r2SCAN+U gives BiAuEuSr [F-43m] a Curie–Weiss θ of -5.6 K.